{"compound": "FrRbSeO3", "space_group": "P-3m1", "method": "r2SCAN", "O NQCC (absolute value) [MHz]": 8.38, "O NQR frequency ν_NQR (highest line) [MHz]": 2.51}
{"compound": "Sr3Pd6As4P2", "space_group": "Immm, No. 71", "method": "r2SCAN", "bare Drude plasma energy [eV]": 3.86, "minimum unscreened ħω_p over polarizations [eV]": 2.37, "lowest plasmon energy [eV]": 13.67, "plasmonic figure of merit −ε′/ε″ at 633 nm": 0.01, "solar absorptance at zero transmittance [%]": 49, "visible light transmittance of a 10 nm film [%]": 42}
{"compound": "ZnNbF6", "space_group": "P-1, No. 2", "method": "r2SCAN", "hole mass mh at 7 degrees from [1−10] [m₀]": 6.1, "hole mass mh at 12 degrees from [011] [m₀]": 18, "hole mass mh at 19 degrees from [11−1] [m₀]": 49}
{"compound": "Zr6MnCu", "space_group": "I4/mmm, No. 139", "method": "r2SCAN", "Cu NQCC (absolute value) [MHz]": 10.9, "Cu NQR frequency ν_NQR (highest line) [MHz]": 5.47}